First-principles data

Task: estimate the transition-state theory on optB88-vdW//r2SCAN+rVV10 result for the reaction Ru(chd)(CO)3 → Ru(chd)(CO)2* + CO* (Ru(chd)(CO)3 = tricarbonyl(1,3-cyclohexadiene)ruthenium) at a full inhibitor layer of 3-hexyne (bound by hexyne → C6H9* + ½ H2; 2.7 per nm²) on clean copper (111) surface (1.48 nm² supercell, gas pressure 10 Pa) (remark: not checked against measurements; with estimated vibrations).
Answer: activation energy of the reaction from the adsorbed state, from the local Arrhenius slope at 250 °C 1.43 eV, log10[k(250 °C)/s⁻¹] for the adsorbed precursor state reacting -1.3, log10(k_rev/s⁻¹) at 250 °C 5.2 and log10(forward TOF / s⁻¹) at 250 °C, without the back reaction -10.0